Within DFT-PBEsol, a (112̄0) slab of hexagonal CuTi (space group #187) (4.0 Å thick film) is found to have a γ_surf of 1.77 J/m2.
orthorhombic Cs₂O (space group #58) was studied in DFT-PBEsol, where its unit-cell edge length a equals 6.379 Å, its lattice parameter b equals 7.063 Å, its unit-cell edge length c equals 4.202 Å, its density equals 4.943 g/cc, its mean distance to the closest neighbouring atom equals 2.778 Å and its closest atom–atom distance equals 2.778 Å. In experiments on Cs2O (R-3m), the density is 4.65 g/cm³.
Within rev-vdW-DF2, a two-dimensional crystal of α-MoHg₂O₄ (space group #15) (2 layers thick) is found to have an ionization potential (IP) of 7.09 eV.
Substitutional platinum on the copper site in tetragonal Al₄CuTi (space group #119) (substituted fraction x = 1/4) was studied in LAK, where its density of states within about 0.4 eV of the Fermi energy equals 0.375 states/eV per atom.
cubic HfRbKCl₆ (space group #216) was studied in DFT-PBE, where its formation enthalpy equals -2.03 eV/atom.
Within DFT-PBEsol, a (010) slab of monoclinic In₄P₃As (space group #8) (8.4 Å thick film) is found to have a calculated minimum direct energy gap of 1.407 eV.
A neutral missing hafnium atom in rocksalt HfC (supercell of 32 atoms, under hafnium-rich conditions) was studied in PET-OMat-S (machine-learned potential), where its energy of formation equals 8.90 eV.
Within DFT-PBEsol, a (111) slab of face-centered cubic Au (11.8 Å thick film) is found to have a WF of 5.32 eV. In the lab, the (111) surface of Au (Fm-3m) shows a work function of 5.3 eV (single crystal, (111) face).
GaAlBi2 (space group P3m1) was studied in SevenNet-l3i5 (machine-learned potential), where its lowest zone-center optical phonon frequency (negative if imaginary) equals 31.10 cm^-1.
Within DFT-r2SCAN, the (010) surface of In3GaP4 (space group Cm) (8.2 Å film) is found to have an ionization potential (IP) of 5.49 eV.
A (010) slab of orthorhombic GeSiO₄ (space group #65) (12.3 Å thick film) was studied in DFT (LDA), where its EA equals 5.68 eV.
Within DFT-PBEsol, nickeline (NiAs) (space group P63/mmc) (remark: doubtful: it includes the strain energy of another functional's geometry) is found to have a formation enthalpy of -0.32 eV/atom. In the lab, it shows a formation enthalpy of -73.3 kJ/mol, or -0.38 eV/atom (298.15 K).
Within DFT-HSE06, a neutral Mo-on-S antisite in 2H-MoS2 (space group P63/mmc) (24-atom cell) (remark: doubtful) is found to have a total spin moment per cell of 2 μB.
A (10-10) film of MgTe (about 7 Å thick) was studied in DFT-r2SCAN, where its calculated minimum direct energy gap equals 2.384 eV.
Within PBE+D3, neutral interstitial hydrogen in 3R-GaSe (supercell of 28 atoms, under gallium-rich conditions) (remark: doubtful: it includes the strain energy of another functional's geometry) is found to have an energy of formation of 1.56 eV.
Substitutional bromine on the chlorine site (site 1 of 3) in monoclinic Ag₂Na₃Cl₅ (space group #12) (substituted fraction x = 1/15) was studied in HSE06@PBE, where its calculated largest spacing between adjacent energy levels near the Fermi level equals 4.131 eV and its calculated HOMO-LUMO gap equals 4.131 eV.